First-principles data

Q: What does r2SCAN molecular dynamics give for the recoil ejection of W from the surface of clean W(110) + 3.5 H/nm² (W launched straight out along the surface normal, E$_{recoil}$ = 11.21 eV, 10×W-W + 1×W-H bonds, 1.06 Å under the highest atom, A = 0.85 nm², T = 0 K, one run)?
A: The attractive force drawing W back to the surface after 16.19 fs is 3.55 eV/Å, the attractive force drawing W back to the surface after 31.59 fs is 3.15 eV/Å, the attractive force drawing W back to the surface after 49.19 fs is 3.91 eV/Å, the attractive force drawing W back to the surface after 68.99 fs is 3.55 eV/Å, the attractive force drawing W back to the surface after 94.83 fs is 2.64 eV/Å and the attractive force drawing W back to the surface after 124.83 fs is 1.87 eV/Å.